First-principles data

According to r²SCAN, neutral antisite Ca on the Pt sublattice (4-fold site) in tetragonal Ca$_2$Pt$_3$CuGa$_4$ (P-4m2) (30-atom supercell) has a density of states within about 0.4 eV of the Fermi level of 0.462 states/eV per atom.
At the GGA-PBEsol level, a neutral missing Si atom in cubic Co$_3$Si (Fm-3m) (32-atom supercell) shows a density of states within about 0.4 eV of the Fermi level of 1.242 states/eV per atom, a spin polarisation near the Fermi level of -62.71 %, a net spin moment of the cell of 30.7 μB and a largest spin moment on one atom of 1.575 μB.
At the r²SCAN+rVV10 level, a Fe-for-Ru substitution in tetragonal MoRu$_2$Ni (P4/mmm) (1-in-16 replacement) shows a density of states within about 0.4 eV of the Fermi level of 0.724 states/eV per atom, a spin polarisation near the Fermi level of 0.56 %, a net spin moment of the cell of 2.589 μB and a largest spin moment on one atom of 2.742 μB.
At the GGA-PBEsol level, neutral H at an interstitial site in monoclinic Sr$_6$AgIn (C2/m) (32-atom supercell) shows a density of states within about 0.4 eV of the Fermi level of 0.937 states/eV per atom.
At the HISS level, tetragonal Ba$_2$Au (I4/mcm) shows a density of states within about 0.4 eV of the Fermi level of 0.814 states/eV per atom.
According to r²SCAN, rhombohedral Ti$_4$TaNb$_3$Ru$_8$ (R-3m) has a density of states within about 0.4 eV of the Fermi level of 1.063 states/eV per atom.
According to r²SCAN, a neutral missing Os atom in cubic Laves phase ThOs$_2$ (24-atom supercell) has a density of states within about 0.4 eV of the Fermi level of 0.955 states/eV per atom.
At the r²SCAN+rVV10 level, trigonal Pt$_2$SSe$_3$ (P3m1) shows a density of states within about 0.4 eV of the Fermi level of 0.153 states/eV per atom.
At the r²SCAN level, TaTi7Ru6Cu2 (Cm) (close pair) shows a density of states within about 0.4 eV of the Fermi level of 0.516 states/eV per atom and an interaction energy of the pair (negative for attraction) of 0.051 eV.
At the GGA-PBEsol level, RhPtCoAl3 (P4mm) shows a density of states within about 0.4 eV of the Fermi level of 0.448 states/eV per atom, a spin polarisation near the Fermi level of 6.88 % and a largest spin moment on one atom of 0.631 μB.
At the HISS level, an Y-for-La substitution in tetragonal La$_2$Cu$_3$Ga$_4$Al (P-4m2) (1-in-8 replacement) shows a density of states within about 0.4 eV of the Fermi level of 0.345 states/eV per atom.
According to r²SCAN, a neutral Cu vacancy (site 3 of 3) in Mg2ScCu9 (C2/m) (36-atom cell) has a density of states within about 0.4 eV of the Fermi level of 0.445 states/eV per atom.
According to r²SCAN+SOC, orthorhombic LaNi$_2$In (Pmma) has a density of states within about 0.4 eV of the Fermi level of 0.647 states/eV per atom.
At the vdW-DF3-opt2 level, orthorhombic Ti$_5$NbAl$_6$ (Immm) shows a density of states within about 0.4 eV of the Fermi level of 0.801 states/eV per atom.
At the r²SCAN level, monoclinic ScCu$_5$Ga$_7$ (C2) shows a density of states within about 0.4 eV of the Fermi level of 0.251 states/eV per atom.
At the HSE level, a Pb-for-Sn substitution (site 2 of 3) in orthorhombic La$_4$GaSn$_3$ (Pmm2) (1-in-12 replacement) shows a density of states within about 0.4 eV of the Fermi level of 0.657 states/eV per atom.
At the v2-sregTM level, a neutral missing Y atom in rhombohedral SrMg$_9$Y$_2$ (R-3m) (48-atom supercell) shows a density of states within about 0.4 eV of the Fermi level of 0.793 states/eV per atom.
At the r²SCAN+SOC level, neutral antisite I on the Mo sublattice in rhombohedral Mo$_3$Se$_3$I (R-3) (28-atom supercell) shows a density of states within about 0.4 eV of the Fermi level of 0.375 states/eV per atom.
According to r²SCAN, a neutral Fe vacancy (next to 8 Fe, 2 Ge and 2 Si) in Fe6GeSi (P4/mmm) (32-atom cell) has a density of states within about 0.4 eV of the Fermi level of 0.513 states/eV per atom, a spin polarisation near the Fermi level of -16.03 %, a net spin moment of the cell of 59.06 μB and a largest spin moment on one atom of 2.770 μB.
At the GGA-PBEsol level, Al substituting for Rh in Rh3Bi2S2 (R-3m) (1 in 12) shows a density of states within about 0.4 eV of the Fermi level of 0.454 states/eV per atom.
At the MS1 level, orthorhombic BaAgPdZn$_2$ (F222) shows a density of states within about 0.4 eV of the Fermi level of 0.439 states/eV per atom.
According to r²SCAN, a neutral B self-interstitial in cubic MgRh$_3$B (Pm-3m) (35-atom supercell) has a density of states within about 0.4 eV of the Fermi level of 0.640 states/eV per atom.
At the MVS level, tetragonal RuCo$_2$PtAl$_4$ (P4/mmm) shows a density of states within about 0.4 eV of the Fermi level of 0.371 states/eV per atom.
At the r²SCAN+rVV10 level, rhombohedral Co$_3$Zn$_2$Ge$_2$ (R-3m) shows a density of states within about 0.4 eV of the Fermi level of 0.635 states/eV per atom.
According to SOGGA, substitutional Be in Cu (6.25% Be doping) has a density of states within about 0.4 eV of the Fermi level of 0.300 states/eV per atom.
According to r²SCAN, FeAl5 (I4/mcm) has a density of states within about 0.4 eV of the Fermi level of 0.572 states/eV per atom.
According to optB86b-vdW, an As-for-P substitution in rhombohedral Rh$_4$SiP (R-3m) (1-in-4 replacement) has a density of states within about 0.4 eV of the Fermi level of 0.573 states/eV per atom.
According to GGA-PBEsol, cubic IrRh$_3$ (Pm-3m) has a density of states within about 0.4 eV of the Fermi level of 1.241 states/eV per atom.
According to r²SCAN, tetragonal In$_3$Sn (P4/mmm) (remark: doubtful) has a density of states within about 0.4 eV of the Fermi level of 0.458 states/eV per atom.
At the DFT-LDA level, a neutral missing Zr atom (14-fold site) in hexagonal Zr$_5$AgIn$_3$ (P6$_3$/mcm) (36-atom supercell) shows a density of states within about 0.4 eV of the Fermi level of 0.912 states/eV per atom.
At the HSE level, a Zn-for-In substitution (next to 4 Ag and 8 Ti) in orthorhombic Ti$_4$AgIn$_3$ (Fmmm) (1-in-12 replacement) shows a density of states within about 0.4 eV of the Fermi level of 0.714 states/eV per atom.
According to HSE, a neutral missing Cu atom (13-fold site) in tetragonal TaCu$_3$ (P4/mmm) (32-atom supercell) has a density of states within about 0.4 eV of the Fermi level of 0.480 states/eV per atom.